tetragonal strontium germanide Sr5Ge3 (I4/mcm) / HSE06 + SOC / Sa (undoped, 300 K): 61 μV K⁻¹ / Sa (undoped, 600 K): 26 μV K⁻¹ / Sa (undoped, 900 K): -13 μV K⁻¹ / undoped c-axis Seebeck coefficient at 300 K: -35 μV K⁻¹ / undoped c-axis Seebeck coefficient at 600 K: -37 μV K⁻¹ / undoped c-axis Seebeck coefficient at 900 K: -33 μV K⁻¹
tetragonal Sr8Sb4OF2 (I4/mmm) / r2SCAN + SOC / intrinsic S at 600 K: -188 μV K⁻¹ / intrinsic S at 900 K: -137 μV K⁻¹